Compound; Space group; Case; Method; Remark; Result
Au₄CaCd₂; I4/mmm; r2SCAN structure; r2SCAN with spin–orbit coupling; -; "(ρ₀λ)_a, constant mean free path 16.1 ×10⁻¹⁶ Ω m²; resistivity–mean free path product for transport along c, constant-λ approximation 19.4 ×10⁻¹⁶ Ω m²; resistivity-mean free path product ρλ in the constant-λ approximation (from the orientationally averaged conductivity) 17.1 ×10⁻¹⁶ Ω m²"
B1 lanthanum antimonide; -; r2SCAN structure; PBEsol; without dispersion, so weakly bound layers or chains may lie too far apart; resistivity–mean free path product, constant-λ approximation 119 ×10⁻¹⁶ Ω m²
LaNiSn; Pnma; r2SCAN structure, axes b < c < a; HSE06; -; "(ρ₀λ)_a, constant mean free path 19.3 ×10⁻¹⁶ Ω m²; b-axis ρ₀λ figure of merit in the constant-mean-free-path approximation 20.3 ×10⁻¹⁶ Ω m²; resistivity–mean free path product for transport along c, constant-λ approximation 33.7 ×10⁻¹⁶ Ω m²; resistivity-mean free path product ρλ in the constant-λ approximation (from the orientationally averaged conductivity) 22.9 ×10⁻¹⁶ Ω m²"
LiCu2Ge; Fm-3m; -; PBEsol; not checked against measurements; resistivity–mean free path product, constant-λ approximation 9.22 ×10⁻¹⁶ Ω m²
A15 IrMo₃; -; -; PBEsol; "not checked against measurements; the phonons aren't converged; the lattice has imaginary phonons at 295 K in one or more functionals"; resistivity–mean free path product, constant-λ approximation 8.12 ×10⁻¹⁶ Ω m²
GePtSc; Pnma; r2SCAN structure, axes b < a < c; HSE06; -; "(ρ₀λ)_a, constant mean free path 22.1 ×10⁻¹⁶ Ω m²; b-axis ρ₀λ figure of merit in the constant-mean-free-path approximation 11.3 ×10⁻¹⁶ Ω m²; resistivity–mean free path product for transport along c, constant-λ approximation 31.2 ×10⁻¹⁶ Ω m²; resistivity-mean free path product ρλ in the constant-λ approximation (from the orientationally averaged conductivity) 18.1 ×10⁻¹⁶ Ω m²"
AsCu₃S₄; P4̄3m; r2SCAN structure; LAK; -; resistivity–mean free path product, constant-λ approximation 48.4 ×10⁻¹⁶ Ω m²
YPdPb; P-62m; r2SCAN structure; HSE06; -; "(ρ₀λ)_a, constant mean free path 58.2 ×10⁻¹⁶ Ω m²; resistivity–mean free path product for transport along c, constant-λ approximation 13.0 ×10⁻¹⁶ Ω m²; resistivity-mean free path product ρλ in the constant-λ approximation (from the orientationally averaged conductivity) 27.0 ×10⁻¹⁶ Ω m²"
Ba5Pb3; I4/mcm; r2SCAN structure; PBEsol; the structure isn't fully relaxed; "(ρ₀λ)_a, constant mean free path 82.9 ×10⁻¹⁶ Ω m²; resistivity–mean free path product for transport along c, constant-λ approximation 211 ×10⁻¹⁶ Ω m²; resistivity-mean free path product ρλ in the constant-λ approximation (from the orientationally averaged conductivity) 104 ×10⁻¹⁶ Ω m²"
cubic Laves phase Al₂Lu; Fd3̄m; -; r2SCAN with spin–orbit coupling; not checked against measurements; resistivity–mean free path product, constant-λ approximation 14.3 ×10⁻¹⁶ Ω m²
CoHf₂P; P2₁/m; r2SCAN structure, axes b < a < c; r2SCAN; -; resistivity-mean free path product ρλ in the constant-λ approximation (from the orientationally averaged conductivity) 15.1 ×10⁻¹⁶ Ω m²
HgPPd₅; P4/mmm; r2SCAN structure; r2SCAN; -; "(ρ₀λ)_a, constant mean free path 14.5 ×10⁻¹⁶ Ω m²; resistivity–mean free path product for transport along c, constant-λ approximation 12.9 ×10⁻¹⁶ Ω m²; resistivity-mean free path product ρλ in the constant-λ approximation (from the orientationally averaged conductivity) 13.9 ×10⁻¹⁶ Ω m²"
L12 ScGa3; Pm-3m; -; LAK; not checked against measurements; resistivity–mean free path product, constant-λ approximation 9.77 ×10⁻¹⁶ Ω m²
beta-nickel monoaluminide; -; -; LAK; not checked against measurements; resistivity–mean free path product, constant-λ approximation 7.30 ×10⁻¹⁶ Ω m²
Ga₂IrLi; Fm3̄m; -; RPBE; not checked against measurements; resistivity–mean free path product, constant-λ approximation 8.31 ×10⁻¹⁶ Ω m²
β-brass (CuZn); Pm3̄m; -; r2SCAN; not checked against measurements; resistivity–mean free path product, constant-λ approximation 7.13 ×10⁻¹⁶ Ω m²